Calculated properties

Within DFT-HSE06, L12 PtPd3 (-3% biaxial strain in (001), no Poisson relaxation) is found to have a density of states within about 0.2 eV of the Fermi energy of 1.287 states/eV per atom, a ΔE vs. the undeformed cell of 38.71 meV atom⁻¹ and an average in-plane stress (σxx + σyy)/2 (tensile > 0) of -14.92 GPa.
Rb2Li2GeO4 in C2/m was studied in MACE-MPA-0 (machine-learned potential), where its Hill shear modulus equals 37.15 GPa, its VRH Young's modulus equals 92.87 GPa, its VRH Poisson's ratio equals 0.250, its longitudinal sound speed in the polycrystalline material equals 4.977 km/s, its shear sound speed (polycrystalline) equals 2.873 km/s and its elastic Debye temperature θD equals 402.1 K.